First-principles data

| compound | space group | method | mean density of states in a window of roughly ±0.2 eV centred on EF [states/eV per atom] |
|---|---|---|---|
| Zr2BN | Cmcm | rev-vdW-DF2 | 0.294 |